Si: silicon with 2 B added and 4 Si removed, in charge state −1, structure f3adf7
functional: r²SCAN
E − E_start: -3.93 eV

orthorhombic BaCdSrTe3 in Pnma, no. 62
functional: r2SCAN+rVV10
V/N: 35.9 Å3/atom

C15 Ni2Pu
functional: r²SCAN
E_f: -0.30 eV atom⁻¹

rock salt lanthanum monophosphide
functional: PBE
computed VBM–CBM gap: 0.00 eV

Na-doped SnS (10^18.68 cm⁻³) grown at 340 °C with an anion share of 1
functional: HSE (33% exact exchange) defect energies in mass action
log10 hole carrier concentration (cm-3): 18.71
decimal logarithm of the compensation charge density in cm⁻³: 12.38
supersaturation expressed as a chemical potential difference: -0.128 eV

CuI with 40% CuBr, doped with 10^18.5 cm⁻³ Li, grown at 275 °C with anion share 1
functional: VASP (PBEsol with hybrid band edges)
log10 hole carrier concentration (cm-3): 18.62
decimal logarithm of the compensation charge density in cm⁻³: 17.98

BMe(CC(F)(F)F)Cl, 100 °C
functional: our DFT code (PBE-D3)
ETS(oxide): 0.10 eV
surface reaction energy on oxide: -0.39 eV
log₁₀ of the selectivity S for oxide: -3.93

tetragonal LiNaO4W in P4_122, no. 91
functional: r²SCAN
self-trapping energy of the hole polaron: 0.81 eV
single-particle level of the hole polaron measured from the VBM: 2.17 eV

Ta-doped WS2 (10^20 cm⁻³) grown at 900 °C with an anion share of 0
functional: our DFT code (r2SCAN)
log10 hole carrier concentration (cm-3): 20.00
acceptor ionization energy: 0.110 eV
supersaturation expressed as a chemical potential difference: -0.404 eV

cubic In3La in Pm-3m, no. 221
functional: r2SCAN+rVV10
E_f: -0.60 eV atom⁻¹
measured: formation enthalpy -209 kJ/mol (AuCu3 type, 298 K, calorimetry)

trigonal HfI6K2 in P-3, no. 147
functional: rev-vdW-DF2
decomposition energy (negative if stable): 33 meV atom⁻¹

orthorhombic DyMgSi in Pnma, no. 62
functional: r²SCAN
V/N: 21.4 Å3/atom

monoclinic Ba2O5Sb2 in P2_1/c, no. 14
functional: HSE06
computed VBM–CBM gap: 2.62 eV

monoclinic Te8Zr11 in C2/m, no. 12
functional: r2SCAN+rVV10
computed VBM–CBM gap: 0.00 eV

Tl in Cu at 253 °C and −0.8 GPa
functional: PBEsol
remark: positive pressure is hydrostatic tension
binding energy of a vacancy to the solute: 0.413 eV
relaxation volume V_rel of the solute atom: 11.5 Å3

rhombohedral AlS3Si in R-3, no. 148
functional: r²SCAN
magnetic moment per atom: 0.00 μB/atom

rhombohedral La2LiRh3 in R-3m, no. 166, (01-12) face
functional: r²SCAN
specific surface energy: 1.09 J m-2

ATO-type SiO2 at 330 K and 4 bar, 20% Xe in Kr, emptied to 0.02 bar
functional: our DFT code (PBE-D4)
uptake difference q_ads − q_des: 0.292 mmol/g
share released: 24.3 %

inverse perovskite lithium strontium hydride in Pm-3m, no. 221
functional: HSE06
computed minimum direct band gap: 3.94 eV

IrCu4Zn in Cmmm, (131) surface
functional: RPBE
DFT-RPBE energy of side-by-side CH4 dissociation products: 0.23 eV

cubic LaPd3S4 in Pm-3n, no. 223
functional: r2SCAN+rVV10
E_f: -1.13 eV atom⁻¹

hexagonal Mg3Rh in P6_3cm, no. 185
functional: r²SCAN
E_f: -0.34 eV atom⁻¹

ZrCuAl3 in P4/mmm
functional: r²SCAN
V/N: 16.3 Å3/atom

Lu5Pt2Sn in I4/mcm
functional: r²SCAN
magnetic moment per atom: 0.00 μB/atom